Computed values

1. monoclinic AmCl4Cs2O2 (space group C2/m): r2SCAN+rVV10 electron effective mass for density of states calculations 13 mₑ, 300 K effective density of conduction-band states NC 1.2e+21 cm⁻³, gap to the next-higher conduction band in the same spin channel 0.78 eV, exchange splitting between the conduction band minima of the two spin channels 0.89 eV, hole effective mass 2.7 mₑ, valence band DOS mass 1.8 mₑ
2. orthorhombic In4Pt4Sr3 (space group Immm): DFT (r2SCAN) second-order elastic constant C11 98.4 GPa, second-order elastic constant C12 88.4 GPa, second-order elastic constant C13 66.9 GPa, second-order elastic constant C22 96.9 GPa, second-order elastic constant C23 46.0 GPa, second-order elastic constant C33 129 GPa
3. monoclinic Ba4IrPt (space group C2/c): r2SCAN+rVV10 Fermi-level density of states 0.65 per eV per atom
4. orthorhombic Nb3Sn2Ta3 (space group Pmm2): DFT (r2SCAN) computed energy gap including spin-orbit interaction 0.00 eV